We ran LAK on r²SCAN geometries on an O atom (bonded to 2 In, 1 Ga and 1 Zn; to 1 In, 1 Ga and 1 Zn without the defect; 2.62 Å from the defect) at interstitial H (charge -1; as H on metal; nearest metals In at 1.9 Å, In at 2.0 Å, Ga at 3.0 Å, Ga at 3.2 Å and In at 3.4 Å) in amorphous InGaZnO_x (In/Ga/Zn molar ratio 2/3/1) (remark: such values missed their lab check; a learned potential made the glass; the structure isn't a minimum in HSE06; usually not the lowest form at this charge) and found that its quadrupole coupling C_Q of ¹⁷O is 2.94 MHz. When an O atom (bonded to 3 In; 2.98 Å from the defect) at an O vacancy holding two H (charge +2; as one H on metal and a hydroxyl; the missing O was bonded to 3 In and 1 Ga; nearest metals Ga at 1.8 Å, In at 2.2 Å, In at 2.5 Å, In at 2.8 Å and In at 3.6 Å) in amorphous In-Ga-Zn oxide (In:Ga:Zn = 10:1:1) is calculated with LAK on r²SCAN geometries (remark: such values missed their lab check; a learned potential made the glass; includes a lasting rearrangement of the glass), the quadrupole coupling C_Q of ¹⁷O is 3.41 MHz.